Computed values

At the HSE06 level, the (11-20) surface of Cs2PtF6 (P-3m1) (9.3 Å film) shows a computed lowest direct band-gap energy E_dir of 4.446 eV. According to GW (G0W0@PBE), a (010)-oriented surface of Ge2SeTe (Cm) (film thickness 6.1 Å) has a computed lowest direct band-gap energy E_dir of 1.675 eV. At the PBEsol level, a (010)-oriented surface of KSnH (P2_1/m) (film thickness 9.2 Å) shows a computed lowest direct band-gap energy E_dir of 0.404 eV. At the HSE06 level, a (11-20)-oriented surface of Cd3STe2 (P3m1) (film thickness 4.4 Å) shows a computed lowest direct band-gap energy E_dir of 2.854 eV. At the r²SCAN level, a (11-20)-oriented surface of Y2AsSb (P6_3/mmc) (film thickness 6.2 Å) shows a computed lowest direct band-gap energy E_dir of 0.258 eV. At the GW (G0W0@r2SCAN) level, a (110) thin film of indium phosphide (thickness of about 10 Å, with substitution of the outermost P by Sb) shows a computed lowest direct band-gap energy E_dir of 1.445 eV. According to HSE06, the (11-20) surface of B4P3As (P3m1) (4.8 Å film) has a computed lowest direct band-gap energy E_dir of 1.190 eV. At the HSE06 level, the (100) surface of Cd2Zn3S5 (C2) (13.2 Å film) shows a computed lowest direct band-gap energy E_dir of 2.183 eV. At the HSE06+D3 level, a freestanding sheet of indium sulfide (Cm) (2L) shows a computed lowest direct band-gap energy E_dir of 2.463 eV. Experiment gives bulk In2S3 (β, I41/amd) a smallest direct gap of 2.03 eV (300 K, optical). At the optPBE-vdW level, the (100) surface of ThNCl (P4/nmm) (12.1 Å film) shows a computed lowest direct band-gap energy E_dir of 2.891 eV. According to HSE03, a (001)-oriented surface of InAlTe3 (P2_1/c) (film thickness 11.1 Å) has a computed lowest direct band-gap energy E_dir of 1.438 eV. At the r2SCAN+D3(BJ) level, a (010)-oriented surface of In2AlNP2 (Imm2) (film thickness 5.9 Å) (remark: doubtful: the gap is so narrow that the bands may be crossed or inverted) shows a computed lowest direct band-gap energy E_dir of 0.035 eV. According to GLLB-SC, scheelite-type SrZnF4 has a computed lowest direct band-gap energy E_dir of 9.252 eV. According to r²SCAN, a (001)-oriented surface of Ba5P4 (Cmce) (film thickness 12.5 Å) has a computed lowest direct band-gap energy E_dir of 1.141 eV. At the HSE03 level, GaAlAsSb (R3m) shows a computed lowest direct band-gap energy E_dir of 0.312 eV and a hole effective mass (harmonic mean over directions) of 0.143 m_0. At the HSE06 level, a (100)-oriented surface of RbCaSb (P4/nmm) (film thickness 10.7 Å) shows a computed lowest direct band-gap energy E_dir of 1.700 eV. At the HSEsol level, a (100)-oriented surface of magnesium sulfate (I-4) (film thickness 5.2 Å) shows a computed lowest direct band-gap energy E_dir of 7.343 eV. At the HSE06 level, a (110)-oriented surface of germanium (P4_2/mnm) (9.2 Å thick hydrogen-passivated film) shows a computed lowest direct band-gap energy E_dir of 2.155 eV and an excess energy per unit surface area vs. the bulk and free H2 molecules of 0.279 J m-2. At the HSE06 level, a (100) thin film of InGaN2 (approximately 8 Å in thickness, {11-20}-oriented with respect to the parent hexagonal axes) shows a computed lowest direct band-gap energy E_dir of 1.722 eV. According to PBEsol, Na2AgCl3 (Immm) has a computed lowest direct band-gap energy E_dir of 2.820 eV. At the PBEsol level, a (100)-oriented surface of HgZnSeTe (Pmn2_1) (film thickness 4.3 Å) shows a computed lowest direct band-gap energy E_dir of 1.786 eV. According to HSE06, a (110)-oriented surface of Ag2HgGeS2Se2 (Fmm2) (film thickness 5.8 Å) has a computed lowest direct band-gap energy E_dir of 2.182 eV. According to HSE06, a (100)-oriented surface of Rb2PdH4 (I4/mmm) (film thickness 12.0 Å) has a computed lowest direct band-gap energy E_dir of 3.823 eV. At the LAK level, Li9BiSb2 (Immm) shows a computed lowest direct band-gap energy E_dir of 0.859 eV. At the HSE06 level, HgF2 (Fm-3m) shows a computed lowest direct band-gap energy E_dir of 2.895 eV. According to PBEsol, a (001)-oriented surface of strontium hexafluorogermanate (Fm-3m) (film thickness 12.6 Å) has a computed lowest direct band-gap energy E_dir of 5.851 eV. At the r2SCAN+rVV10+SOC level, PbAt2 (R-3m) shows a computed lowest direct band-gap energy E_dir of 0.579 eV. At the HISS level, a (001)-oriented surface of orthorhombic calcium metaplumbate (film thickness 8.5 Å) shows a computed lowest direct band-gap energy E_dir of 2.100 eV. At the HSE12s level, PbPo (Fm-3m) shows a computed lowest direct band-gap energy E_dir of 0.623 eV. According to HSE06, a (100)-oriented surface of Cd3Zn2SeTe4 (I-4m2) (film thickness 8.8 Å) has a computed lowest direct band-gap energy E_dir of 2.102 eV. According to HSE06, a (100)-oriented surface of Na2HgSe2 (I4/mmm) (film thickness 10.6 Å) has a computed lowest direct band-gap energy E_dir of 1.152 eV. According to r2SCAN+rVV10, PbBi2Po4 (R-3m) has a computed lowest direct band-gap energy E_dir of 0.199 eV.